Calculated properties

Task: estimate the DFT (r2SCAN) result for Mo2Rh3Pt3 in Pm.
Answer: elastic constant (C44) 83.1 GPa, elastic constant (C55) 121 GPa, elastic constant (C66) 75.2 GPa, elastic constant (C15) 0.6 GPa, elastic constant (C25) -0.7 GPa and elastic constant (C35) 2.0 GPa

Task: estimate the r2SCAN+rVV10 result for NaCl-type neodymium monotelluride.
Answer: interband ε2 (0.5 eV) 2.6, interband ε2 (0.75 eV) 1.8, interband ε2 (1 eV) 1.3, interband ε2 (1.25 eV) 1.3, interband ε2 (1.5 eV) 1.3 and interband ε2 (2 eV) 1.6

Q: What does DFT (r2SCAN) give for NaAgPtF₆ in No. 163?
A: The formation energy is -1.87 eV per atom.

Task: estimate the DFT (r2SCAN) result for CaMgAu₂ in No. 166.
Answer: computed band gap with spin-orbit coupling 0.00 eV

Q: What does DFT (r2SCAN) give for LaNi₃B in No. 74?
A: The plasma frequency is 2.09 eV, the rms Fermi velocity is 2.18 ×10⁵ m/s, the resistivity times mean free path is 27.4 ×10⁻¹⁶ Ω m², the lowest plasma frequency is 1.86 eV, the highest plasma frequency is 2.38 eV and the resistivity times mean free path along best axis is 22.2 ×10⁻¹⁶ Ω m².

Q: What does r2SCAN+rVV10 give for CsMg4Sb2As in P4/mmm?
A: The formation energy is -0.69 eV per atom.

Q: What does DFT (r2SCAN) give for SrCu₃Ga in No. 74?
A: The resistivity times mean free path along worst axis is 24.3 ×10⁻¹⁶ Ω m².

Task: estimate the r2SCAN+rVV10 result for Li₂CeYTe₄ in No. 10.
Answer: electrons per atom (filled shells, Te 5p) 4.8 and band centre from the valence band top (filled shells, Te 5p) -2.42 eV

Q: What does DFT (r2SCAN) give for Zr5Rh4Cu in P4/mmm?
A: The shear modulus is 35.4 GPa, the Young's modulus is 99.2 GPa, the Poisson ratio is 0.40, the density is 8.80 g/cm³, the hydrostatic bulk modulus is 164 GPa and the universal anisotropy index is 0.66.

Task: estimate the r2SCAN+rVV10 result for C₂₀H₂₀N₂O₈Zn in No. 2.
Answer: mean electron effective mass 4.80 electron masses

Q: What does DFT (r2SCAN) give for Ca3Si2As4 in C2/c?
A: The shear modulus is 36.3 GPa, the Young's modulus is 88.2 GPa, the Poisson ratio is 0.22, the density is 3.65 g/cm³, the hydrostatic bulk modulus is 51.7 GPa and the universal anisotropy index is 0.27.

Q: What does DFT (r2SCAN) give for KBa₂P₅O₁₅ in No. 7?
A: The electrons per atom (filled shells, O 2p) is 5.1 and the band centre from the valence band top (filled shells, O 2p) is -2.66 eV.